With HSE06 ΔSCF on r2SCAN geometries, we obtain for B on C's site next to Cl on C's site in 4H-SiC (space group P63mc) (4H polytype, charge +2, on the C site with 4 Si at 1.88 to 1.90 Å and the C site with 4 Si at 1.89 Å, atom: Cl with 4 Si at 2.25 to 2.33 Å, part of the defect) (remark: such values missed their lab check, which had only other elements) a Cl 2p binding energy minus that of chlorine substituting for carbon in charge state +3 of -0.38 eV.